Computed values

We ran EAM (force field) on Mg₃Au₂Ag₂(0001) (R3̄m) (d_slab = 20.1 Å) and found that its surface energy is 1.07 J/m².

We ran HSE06 on the (10-11) surface of MgBe2N2 (P-3m1) (13.6 Å film) and found that its surface energy is 1.17 J/m².

When Y₅Cu₄Ga (P4/mmm) is calculated with HSE06, the calculated band gap is 0.00 eV.

We ran PBEsol on a film with its surfaces parallel to the (110) planes of MnRhTe (film thickness ~11 Å, plane indexed on the ordered lattice) and found that its net magnetic moment is 1.33 μB per atom.